formula, case, functional, remark, ¹⁷O quadrupole coupling C_Q (eQV_zz/h) [MHz]
low-density amorphous InGaZnO4 (5.24 g/cm³), "O atom (bonded to 1 In and 2 Zn; 2.64 Å from the defect) at interstitial H (charge +1; as a hydroxyl; nearest metals Zn at 2.4 Å, Zn at 2.5 Å, In at 2.7 Å, Ga at 3.5 Å and In at 3.6 Å)", HSE06 on r2SCAN geometries, such values missed their lab check; a learned potential made the glass, 5.01